DFT results

formula & symmetry & case & functional & result \\
\hline
CrF₆Ge₂ & P-1, no. 2 & sheet, 1 layer thick & HISS & ionization potential 6.27 eV \\
Ba4ZnIn2 & I4/mmm & Pb substituting for In, 1 in 8 & DFT (PBEsol) & density of states within about 0.4 eV of the Fermi level 0.895 states/eV per atom \\